{"formula": "otherwise clean Si(001)-2×1, with its top two layers of Ge", "case": "reaction H* + H* → H2(g) (recombinative desorption) at the two atoms of one dimer (Ge-H and Ge-H), 2.36 nm² surface cell", "xc": "r2SCAN+rVV10", "remark": "this method missed its lab check on barriers; a higher saddle may lie on the way; other bonds change too; the surface rearranged as it relaxed", "E_a [eV]": 1.99, "ΔE‡_rev (adsorbed products) [eV]": 0.86}
{"formula": "clean Ge(001)-2×1", "case": "reaction SiHCl3(g) → SiHCl2* + Cl* (dissociative adsorption; the two halves go to the two atoms of one dimer) at whichever two nearby dimer atoms give the lowest path (bare Ge and bare Ge), 2.56 nm² cell", "xc": "rev-vdW-DF2//r2SCAN+rVV10", "remark": "r2SCAN+rVV10 missed its lab check on barriers", "activation energy from the adsorbed state [eV]": 0.42, "transition state energy with respect to the isolated reactants [eV]": 0.04, "ΔE‡_rev [eV]": 1.39, "overall activation energy, largest rise from any state to a later one [eV]": 0.42}
{"formula": "stepped 4H-SiC(0001) surface with bilayer steps, H-terminated except at the reaction site", "case": "reaction SiCl2(g) + CH3* → CH2(SiHCl2)* (insertion in a surface bond) at a surface C atom at a step's edge, H on an adjacent C, 2.62 nm² surface cell", "xc": "HSE06-D3(BJ)//r2SCAN+rVV10", "remark": "not checked against measurements", "activation energy from the adsorbed state [eV]": 2.17, "transition state energy with respect to the isolated reactants [eV]": 1.54, "ΔE‡_rev [eV]": 3.22, "overall activation energy, largest rise from any state to a later one [eV]": 2.17}
{"formula": "a-HfO2 (6.7 OH/nm²)", "case": "reaction O-H* + AlMe2(OiPr) → O-AlMe2* + iPrOH (AlMe2(OiPr) = isopropoxodimethylaluminium), 1.19 nm² supercell", "xc": "rev-vdW-DF2//r2SCAN+rVV10", "remark": "r2SCAN+rVV10 missed its lab check on barriers; includes a rearrangement of the surface; one patch of a glass that a learned potential made", "activation barrier from the adsorbed state [eV]": 0.30}
{"formula": "Si(110), with one H on each top Si atom", "case": "reaction Si-H* + SiH3Cl → Si-SiH3* + HCl, 1.25 nm² cell", "xc": "optB88-vdW//r2SCAN+rVV10", "remark": "r2SCAN+rVV10 missed its lab check on barriers", "activation barrier from the adsorbed state [eV]": 2.22, "TS energy relative to separated reactants [eV]": 1.93}
{"formula": "Mo(110)-(2×1)-O (0.5 ML, threefold hollow sites)", "case": "reaction H2 → H* + H* (with one H going to the surface's O), 1.12 nm² supercell", "xc": "optB88-vdW//r2SCAN+rVV10", "remark": "r2SCAN+rVV10 missed its lab check on barriers", "activation barrier from the adsorbed state [eV]": 0.70, "TS energy relative to separated reactants [eV]": 0.71}
{"formula": "hydroxylated α-Al2O3(0001), with 15.3 bridging OH per nm²", "case": "reaction O-H* + W(NtBu)2(NMe2)2 → O-W(NtBu)2(NMe2)* + HNMe2 (first ligand exchange), 1.37 nm² cell", "xc": "ωB97M-V//r2SCAN+rVV10", "remark": "r2SCAN+rVV10 missed its lab check on barriers; a lower path may exist", "activation energy from the adsorbed state [eV]": 0.91, "transition state energy with respect to the isolated reactants [eV]": -0.17}
{"formula": "amorphous SiO2 with 4.1 OH per nm²", "case": "etch step (*O)2SiF2 + HCl(g) → (*O)SiClF2 + *OH (HCl breaking the Si-O back bond; once the site has reacted with 1 HF), at a site where one Si atom starts bonded to F at 1.57, F at 1.58, O at 1.59, O at 1.61 Å, 1.45 nm² cell", "xc": "rev-vdW-DF2//r2SCAN+rVV10", "remark": "r2SCAN+rVV10 missed its lab check on barriers; one patch of a glass that a learned potential made; one site of one small amorphous model; the surface is metastable, as it has a lower form", "activation energy from the adsorbed state [eV]": 1.32, "TS energy relative to separated reactants [eV]": 0.93, "activation barrier in the reverse direction [eV]": 0.96}